interstitial H near the interface of nitrided SiO2 on 4H-SiC(11-20), on the a-SiO₂ side, 1.5 Å from interface 2, bonds: 1 N at charge +1, 1 Si at charge -1
functional: HSE06
remark: one site in one model; a metastable level; the defect moves or rebonds away from this site; this method missed its lab check
ε(0/-1) − E_VBM, 4H-SiC: 1.61 eV
EC − E(0/-1) for 4H-SiC: 1.53 eV
thermodynamic charge-state transition energy (0/-1) measured from the valence band top of amorphous SiO₂: 4.20 eV
conduction band minimum of amorphous SiO₂ minus the (0/-1) charge transition level: 3.28 eV

In-Ga-Zn oxide (amorphous, 10:1:1 metal atomic ratio), Zn atom (bonded to 5 O at 2.02 to 2.25 Å), quenched sample no. 3, free of defects
functional: r²SCAN
remark: such values missed their lab check; a learned potential made the glass
C_Q (e²qQ/h) of ⁶⁷Zn: 13.1 MHz
EFG tensor asymmetry: 0.27

nickel monoboride (NiB) (Cmcm)
functional: optB88-vdW//rev-vdW-DF2
remark: not checked against measurements
Gibbs free energy of formation at 200 °C (harmonic approximation): -0.211 eV atom⁻¹
Gibbs free energy of formation at 300 °C (harmonic approximation): -0.213 eV atom⁻¹
Gibbs free energy of formation at 400 °C (harmonic approximation): -0.215 eV atom⁻¹

gas-phase reaction cyclo[C(CH(CH3)2)CH2CH2CH(CH3)CH2CH] → cyclo[C(CH(CH3)2)CH2CH2CH(CH3)CHCH] + H
functional: optB88-vdW//PBE0-D3(BJ)
remark: not checked against measurements
reaction enthalpy ΔrH at T = 298 K: 334.4 kJ mol⁻¹

gaseous Zn(CF3), name: (trifluoromethyl)zinc
functional: binary-encounter-Bethe (BEB) theory on Hartree-Fock orbitals with an ωB97M-V threshold
remark: not checked against measurements
peak electron-impact TICS: 7.17 Å²
electron ionization (EI) cross-section peak energy: 112 eV

zinc-blende Ge₀.₅Si₀.₅, nickel substituting for silicon, ordered approximant, 1×10²⁶ neutral defects/m³
functional: r2SCAN + T-matrix and Boltzmann transport
remark: this method missed its lab check; rough, as its electronic state depends on the k-points; the real, disordered material conducts heat much less well
mean phonon-defect scattering rate at 0.5 THz (mass perturbation only): 0.0017 ns⁻¹
mean phonon-defect scattering rate at 1 THz (mass perturbation only): 0.031 ns⁻¹
mean phonon-defect scattering rate at 1.5 THz (mass perturbation only): 0.19 ns⁻¹
mean phonon-defect scattering rate at 2 THz (mass perturbation only): 0.94 ns⁻¹
mean phonon-defect scattering rate at 3 THz (mass perturbation only): 11 ns⁻¹
mean phonon-defect scattering rate at 4 THz (mass perturbation only): 6.3 ns⁻¹

ferroelectric LiTaO3 (R3c), interstitial N
functional: HSE06
minimum N–O interatomic distance in charge state +3: 1.24 angstrom
minimum N–O interatomic distance in charge state +2: 1.35 angstrom
minimum N–O interatomic distance in charge state 0: 1.32 angstrom
minimum N–O interatomic distance in charge state -1: 1.48 angstrom
minimum N–Ta interatomic distance in charge state -3: 2.04 angstrom

lutetium monosilicide (LuSi) (Cmcm), 0.2 atomic percent excess lutetium
functional: PBEsol + transition-state theory with r2SCAN vibrations
remark: the same calculation in r2SCAN missed its lab check on diffusion in compounds; a lower path may exist
local Arrhenius slope −kB ∂ln D/∂(1/T) at 300 °C for net-transport, non-tracer D of whole formula units along c: 2.22 eV
log10[Df.u. (cm² s⁻¹)] for net mass transport, not tracer diffusion, at 100 °C, ∥ c: -33.6
log10[Df.u. (cm² s⁻¹)] for net mass transport, not tracer diffusion, at 300 °C, ∥ c: -23.1
log10[Df.u. (cm² s⁻¹)] for net mass transport, not tracer diffusion, at 400 °C, ∥ c: -20.2

ZrO₂:Gd (6.25 cat%) in the monoclinic P21/c phase with compensating V_O on 1.56% of sites, Zr₃₀Gd₂O₆₃ SQS supercell, one configuration, matched to the polar phase's (111) plane at +2% biaxial strain, own lowest-energy orientation
functional: r2SCAN+rVV10
volume per cation: 34.46 Å³
average in-plane stress (positive = tensile, negative = compressive): -2.0 GPa

low-density a-InGaZnO₄ (ρ = 5.53 g/cm³), O atom (bonded to 2 In and 1 Ga; 3.38 Å from the defect) at an O vacancy holding one H (charge +1; as H on metal; the missing O was bonded to 3 In and 1 Zn; nearest metals In at 1.8 Å, In at 2.5 Å, In at 2.8 Å, In at 2.9 Å and Zn at 3.0 Å)
functional: r²SCAN
remark: such values missed their lab check; a learned potential made the glass
¹⁷O quadrupole coupling C_Q (eQV_zz/h): 5.69 MHz
EFG tensor asymmetry: 0.23

CH₃CH(CH₃)CH₃(ads) on RhAl(110) with Al/Rh termination
functional: rev-vdW-DF2
C-C bond length of the adsorbed species: 1.52 angstrom
d(C–H) in the adsorbate: 1.14 angstrom

α-cristobalite SiO2(101) with 4.9 single silanols per nm², Al atom (in C12H31AlN3; bonded to 3 N, and to O of the surface) of reacted Al(NEt2)3 (turned into C12H31AlN3 (with H from the slab, on O)), coverage 0.61 per nm²
functional: r2SCAN ΔSCF on r2SCAN+rVV10 geometries
remark: not checked against measurements; other products may be lower
core-level Al 2p3/2 binding-energy shift (relative to Al bonded to 3 N in gaseous Al(NEt2)3): 0.63 eV
initial-state part of the Al 2p3/2 shift (relative to Al bonded to 3 N in gaseous Al(NEt2)3): 1.08 eV
final-state (screening) part of the Al 2p3/2 shift (relative to Al bonded to 3 N in gaseous Al(NEt2)3): -0.45 eV